Calculated properties

Calculations on an In(110)/Ta2Se3(10-1) junction, coincidence cell 2 with r2SCAN+rVV10 yield a work of separation of 0.574 J/m², a shortest distance across of 3.08 Å and a contact potential of -0.583 eV.

With r2SCAN+rVV10 with HSE06 band edges, we obtain for a Ge(100)/ZnGa2O4(100) junction a valence offset (film less substrate) of 3.62 eV and a conduction offset (film less substrate) of -0.125 eV.